Calculated properties

1. Ru9Nb2Ta in Cmmm, No. 65, +0.8% equibiaxial strain in (100): DFT (r2SCAN) longest distance from Nb to its first shell of neighbours 2.763 Å, strain normal to the (100) plane -0.565 %
2. NbScPb2O6 in Amm2, No. 38, under uniaxial strain of +0.5% in the [100] direction: DFT (PBEsol) longest distance from Nb to its first shell of neighbours 1.958 Å, mean transverse strain -0.162 %
3. Nb2TaC3 in Immm, No. 71: DFT (PBE) longest distance from Nb to its first shell of neighbours 2.251 Å
4. NaNbO3 in Amm2, -2% uniaxial strain along [010]: DFT (PBEsol) longest distance from Nb to its first shell of neighbours 2.096 Å, mean transverse strain 0.593 %
5. ordered Ta0.75Nb0.25W0.25Mo0.75 in Cmm2, No. 35: DFT (PBE) longest distance from Nb to its first shell of neighbours 2.825 Å
6. Nb2TiCN2 in Imm2, No. 44: DFT (PBEsol) longest distance from Nb to its first shell of neighbours 2.222 Å
7. NbTaLuLaO8 in P2, No. 3, +1% equibiaxial strain in (010): DFT (r2SCAN) longest distance from Nb to its first shell of neighbours 1.970 Å, strain normal to the (010) plane -1.110 %
8. NbTi3O8 in C2/m, -2.4% biaxial strain in the (001) plane: DFT (PBEsol) longest distance from Nb to its first shell of neighbours 2.001 Å, strain normal to the (001) plane 2.965 %
9. W3NbS8 in Pmm2, No. 25: PBE+D3(BJ) longest distance from Nb to its first shell of neighbours 2.451 Å
10. VNbO5 in Pmn2_1, No. 31, under uniaxial strain of -2% in the [010] direction: DFT (r2SCAN) longest distance from Nb to its first shell of neighbours 1.946 Å, mean transverse strain 0.339 %
11. Nb2TiN3 in Immm, No. 71, under uniaxial strain of +2% in the [001] direction: DFT (PBE) longest distance from Nb to its first shell of neighbours 2.245 Å, mean transverse strain -0.615 %
12. ReNbSi4 in C2/m, No. 12, +0.8% equibiaxial strain in (001): DFT (PBE) longest distance from Nb to its first shell of neighbours 2.670 Å, strain normal to the (001) plane -0.432 %
13. ordered Ta0.5Nb0.5P in Pmm2, No. 25, under uniaxial strain of -2% in the [010] direction: DFT (PBEsol) longest distance from Nb to its first shell of neighbours 2.520 Å, mean transverse strain 0.680 %
14. PtNbSe4 in P2/m, No. 10, under an applied pressure of 6 GPa: PBE+D3(BJ) longest distance from Nb to its first shell of neighbours 2.585 Å, change in volume -9.256 %
15. ordered Ta0.5Nb0.5N in Pmmn, No. 59, under an applied pressure of 2.5 GPa: DFT (PBE) longest distance from Nb to its first shell of neighbours 2.243 Å, change in volume -0.789 %
16. Ta2Nb4CN2 in C2, +1% uniaxial strain along [001]: DFT (r2SCAN) longest distance from Nb to its first shell of neighbours 2.181 Å, mean transverse strain -0.285 %